First-principles data

formula  space group  case  method  remark  result
CH3N(C)CH2CH2NCH3* dissociation to CH3N(C)CH2CH2NCH2* + H* on the NiAl(110) surface exposing both Al and Ni  -  -  r2SCAN+rVV10//rev-vdW-DF2  the same calculation in rev-vdW-DF2 missed its lab check  Ea from the adsorbed reactant 0.76 eV
perovskite CaTiO3  -  (110) film at -2% biaxial strain, space group Pnma, pseudocubic axes a ≤ b, single domain at 0 K and fixed strain  DFT-LDA  the same calculation in r2SCAN+rVV10 missed its lab check; functionals disagree over twofold along one direction; r2SCAN+rVV10 overestimates undoped CaTiO3's permittivity  minimum eigenvalue of the total (electronic + ionic) dielectric tensor 65.5; intermediate principal component of the diagonalized static dielectric tensor 220; maximum principal static relative permittivity 231
α-cristobalite SiO2(101) with 4.9 single silanols per nm²  -  Cl atom (in C3H7ClSi; bonded to Si; accepting an H bond from O) of the adsorbed product of the step O-Si(nPr)Cl2* + H → O-Si(nPr)Cl* + HCl (earlier: Si(nPr)Cl3 binds at O-H and loses Cl as HCl), coverage 0.61 per nm²  HSE06 ΔSCF on r2SCAN+rVV10 geometries  its lab check passed, but had no case like this; the product may have lower forms  Cl 2p3/2 core ionization energy (relative to the vacuum level of the surface with no adsorbate, calibrated using one experimental peak) 205.43 eV
Al(CH3)2ClI* → Al(CH3)2I* + Cl* on the Al-terminated θ-CuAl2(001) surface  -  -  harmonic transition-state theory on r2SCAN+rVV10//rev-vdW-DF2  the same calculation in rev-vdW-DF2 missed its lab check on barriers; a lower path, on which other bonds change too, may exist  log10 of the rate constant of the forward reaction in s⁻¹ at 200 °C 5.3; log10 of the rate constant of the forward reaction in s⁻¹ at 300 °C 6.5; log10 of the rate constant of the forward reaction in s⁻¹ at 400 °C 7.4; common logarithm of the rate constant of the back reaction in s⁻¹ per site, at 300 °C and unit coverages 6.0
an interstitial O2 molecule in amorphous In-Zn oxide (In:Zn = 2:1)  -  at a site beside a void where it rests at charge 0 as a triplet O2 molecule, with O bonded to no metal, and O bonded to In at 2.56 Å, Fermi level at the conduction band minimum, against O2 gas  HSE  a learned potential made the glass; not checked against measurements, and a related check on crystals missed; without dispersion; one site in one model  charged-state formation energy (q = 0) 1.45 eV; charged-state formation energy (q = -1) 1.28 eV; charged-state formation energy (q = -2) 0.82 eV
CH4 adsorbate on Si(111) with a complete Si–CH3 termination layer  -  not dissociated, surface concentration 0.87E14 cm-2  rev-vdW-DF2//r2SCAN+rVV10  not checked against measurements  E_slab+ads − E_slab − E_ads,free -0.10 eV
Ta at the symmetric Σ11 (113)[1-10] tilt GB in face-centered cubic Cu  -  substitutional solute on the Cu site, 4.72 atoms nm⁻²  r2SCAN + Landauer transport  this method missed its lab check on pure metals' clean boundaries; may not be converged  ΔγGB (specific resistance change from the clean GB) 0.85 fΩ m²; area-specific resistance 0.915 fΩ m²; electron reflection coefficient R (mean) 51.0 %; area-normalized Landauer conductance 0.5568 ×10¹⁵ S/m²
TiN(111) ending in a complete oxygen layer at the would-be nitrogen sites, with every third O atom bonded to H  -  reaction O-H* + MoCl5 → O-MoCl4* + HCl at a full inhibitor layer of trimethoxy(propyl)silane (bound by Si(nPr)(OMe)3 + H* → SiC5H13O2* + CH4O; 1.8 per nm²), less one molecule per cell,, slab cell with a surface area of 1.62 nm²  r2SCAN+rVV10  not checked against measurements  ETS relative to the separated reactants -1.86 eV; change in transition-state energy due to the inhibitor (inhibited − uninhibited, most favorable site on each) -0.52 eV; reaction energy before product desorption, relative to the separated reactants -1.94 eV; ΔE_rxn (separated reactants → separated products) -1.00 eV
anatase TiO2 co-doped with 1 Ba substituting for Ti and 2 interstitial H per 8 formula units  -  most stable configuration found, fully relaxed cell  DFT-LDA  the same calculation in r2SCAN+rVV10 missed its lab check; the rutile cell is partly reconstructed; these methods wrongly put other TiO2 phases below rutile  E − E_rutile -111.8 meV per formula unit
Cu2O(100) slab with 5.6 bridge-bonded OH per nm² (native Cu oxide model)  -  tricarbonyl(trimethylenemethane)ruthenium adsorbed on a full inhibitor layer of bis(dimethylamino)dimethylsilane (bound by SiMe2(NMe2)2 + H* → SiC4H12N* + C2H7N; 1.4 per nm²), slab cell with a surface area of 1.43 nm²  optB88-vdW//r2SCAN+rVV10  not checked against measurements  E_ads of the molecule (negative = bound) -0.76 eV
reaction AlH(acac)* → Al(acac)* + H* on Al-terminated RuAl(100)  -  acac: acetylacetonate  r2SCAN+rVV10//rev-vdW-DF2  the same calculation in rev-vdW-DF2 missed its lab check  Ea from the adsorbed reactant 1.58 eV
β-Si3N4 (0001) surface with OH and NH densities of 6.0 and 6.0 nm⁻², respectively  -  reaction O-H* + SiMe3(NMe2) → O-SiMe3* + HNMe2 (first ligand exchange), lateral cell area of 1.50 nm²  r2SCAN+rVV10  not checked against measurements  adsorption energy before reaction (negative if bound) -0.93 eV; ΔE_rxn from the separated reactants to the separated products -0.91 eV; overall reaction energy at the best site found, separated reactants to separated products -1.02 eV; reaction energy ΔE, separated reactants → adsorbed products (before desorption) -1.81 eV; energy cost of desorbing the gaseous product from the surface 0.90 eV
cubic InP  F-43m  substitutional Ga impurity at the P site (Ga_P), total magnetic moment 1 μB for q = -1 and 0 μB for q = -2  HSE  from an extrapolated curve; such barriers missed their lab check, and real ones can be far lower  classical hole capture barrier at charge -2 from the configuration coordinate diagram 1.04 eV
F on O's site in amorphous Ga-Zn oxide (Ga:Zn = 1:1)  -  at an O site originally bonded to Ga at 1.83 Å, Zn at 1.97 Å, Zn at 2.07 Å, Zn at 2.31 Å  DD-PBE0  a learned potential made the glass; not checked against measurements; one site in one model  (+/-) CTL below the CBM 0.13 eV
free pair of neutral carbon and sulfur atoms  -  lowest-lying state found, unrestricted orbitals  scalar-relativistic r2SCAN  -  excess of α over β electrons at an interatomic distance of 0.07 Å 4; excess of α over β electrons at an interatomic distance of 0.1 Å 4; excess of α over β electrons at an interatomic distance of 0.125 Å 2; excess of α over β electrons at an interatomic distance of 0.2 Å 2; excess of α over β electrons at an interatomic distance of 0.25 Å 2; excess of α over β electrons at an interatomic distance of 0.3 Å 2
a-InGaZnO4 (cooling rate 3 K/ps)  -  In atom (bonded to 5 O; to 6 O without the defect; 2.99 Å from the defect) at an O vacancy (charge +2; the missing O was bonded to 1 In, 1 Ga and 2 Zn; nearest metals Zn at 1.8 Å, Zn at 1.8 Å, Ga at 2.7 Å, In at 3.0 Å and Zn at 3.0 Å)  HSE06 on r2SCAN geometries  such values missed their lab check, which had only other elements; a learned potential made the glass; includes a lasting rearrangement of the glass  ¹¹⁵In nuclear quadrupole coupling constant (C_Q) -298 MHz